Calculated properties

Task: estimate the PBEsol result for V5C6 (space group Cmmm).
Answer: formation energy per atom 0.13 eV/atom

Q: What does vdW-DF-cx give for MnGaNO (space group Pca21) (remark: not the ground state)?
A: The net spin moment is 1.25 Bohr magnetons per atom.

Q: What does TASK give for LiCoCl3 (space group Cmc21) (ferromagnetic)?
A: The max. atomic spin moment m_s is 2.568 μB.

Experimentally, CS2 (phase not stated) at ambient pressure has a density of 1.5539 g/cm³ (157.5 K).
Task: estimate the r2SCAN+D3(BJ) result for CS2 (space group Cmce) (at 4 GPa).
Answer: length of lattice vector a 5.598 angstrom, unit-cell parameter b 5.018 angstrom, lattice parameter c 8.494 angstrom, mass per unit volume 2.119 g cm⁻³, ⟨d_NN⟩ 1.548 angstrom and d_avg (S site to first-shell neighbours) 1.548 angstrom

Q: What does PBEsol give for Ti2Ta2AgCu5 (space group P4mm)?
A: The DOS within ~0.2 eV of E_F is 0.714 states/eV per atom, the spin polarisation of the electronic states near the Fermi level is -1.88 % and the max. atomic spin moment m_s is 0.187 μB.

Q: What does LDA give for ordered Sn0.625Ge0.375O (space group P4mm) (+1.5% (001) biaxial strain, out-of-plane dimension fixed)?
A: The electron effective mass is 0.26 mₑ.

Q: What does r2SCAN+D3(BJ) give for Zr2TiS3Se3 (space group R3) (+1% uniaxial strain along [11-20])?
A: The average volume per atom is 23.0 Å³ per atom.

Task: estimate the PBEsol result for PbSn2ZnSe4 (space group P2/m).
Answer: average volume per atom 24.9 Å³ per atom

Q: What does MS0 give for Ag2CdPbSSe3 (space group Amm2) (remark: doubtful: it includes the strain energy of another functional's geometry)?
A: The formation energy per atom is -0.20 eV/atom.

Q: What does PBEsol give for Zr5Rh4Co (space group P4/mmm) (in the Ti5Rh4Co lattice)?
A: The DOS within ~0.2 eV of E_F is 0.850 states/eV per atom.

Task: estimate the SevenNet-l3i5 (machine-learned potential) result for PdPt4 (space group C2/m) (+1% [010] uniaxial strain, lateral dimensions fixed).
Answer: strain energy E_s 1.521 meV per atom and uniaxial stress (tension positive) 3.048 GPa

Q: What does SevenNet-0 (machine-learned potential) give for Ag2InGaS4 (space group P-3m1)?
A: The G_VRH is 12.25 GPa, the VRH Young's modulus is 34.36 GPa, the C11 is 71.39 GPa, the C12 is 36.96 GPa, the C13 is 41.45 GPa and the C33 is 202.0 GPa.

Q: What does PBEsol+DMFT give for CdCl2-type cobalt(II) chloride?
A: The long-time d-shell moment in the paramagnet (maximum over sites) is 2.876 μB and the maximum equal-time d-shell moment is 2.898 μB.

Task: estimate the DD-PBE0 result for H8TiAs2F6 (space group P-3m1).
Answer: theoretical electronic band gap 9.29 eV

Q: What does r2SCAN give for In2BiSe (space group R-3m) (in the In2BiTe lattice)?
A: The bulk modulus B is 33 GPa.

Task: estimate the MGGAC result for Na2Ta2Se3S (space group P3m1) (+2% (0001) biaxial strain, out-of-plane dimension fixed) (remark: doubtful).
Answer: electron effective mass 0.56 mₑ

Q: What does HSEsol give for Mn9Cd3CN2 (space group P-3m1)?
A: The net spin moment is 2.23 Bohr magnetons per atom.

Task: estimate the PBEsol result for a sheet of AmOCl.
Answer: formation energy per atom -2.71 eV/atom

Task: estimate the r2SCAN result for In5GaAs2Sb4 (space group Cm).
Answer: minimum first-shell coordination distance d_min of As 2.493 angstrom and distance from As to its farthest first-shell neighbor 2.701 angstrom

Q: What does PET-OMAD-S (machine-learned potential) give for GaAl3AsSb3 (space group P3m1)?
A: The C44 is 24.73 GPa, the VRH Poisson's ratio is 0.274, the theoretical Vickers hardness (H_v, empirical model) is 4.259 GPa, the longitudinal wave speed c_L in a polycrystal is 4.508 km/s, the polycrystalline shear wave velocity is 2.516 km/s and the Debye temperature derived from elastic moduli is 276.2 K.

Task: estimate the rev-vdW-DF2 result for NbMo4Co (space group F-43m) (in the NbFe4Co lattice).
Answer: DOS within ~0.2 eV of E_F 0.971 states/eV per atom

Task: estimate the r2SCAN result for YRh2B2C (space group I4/mmm) (at 5 GPa).
Answer: length of lattice vector a 3.740 angstrom, lattice parameter c 10.27 angstrom, mass per unit volume 7.589 g cm⁻³, ⟨d_NN⟩ 1.904 angstrom, minimum first-shell coordination distance d_min of Rh 2.160 angstrom and distance from Rh to its farthest first-shell neighbor 2.160 angstrom

Task: estimate the MACE-MPA-0 (machine-learned potential) result for CoAgCuAl5 (space group P3m1).
Answer: formation energy per atom -0.17 eV/atom

Task: estimate the r2SCAN result for ZrTi2PdSi4 (space group Pm) ((010) biaxial strain, ε = +1.6%).
Answer: theoretical electronic band gap 0.00 eV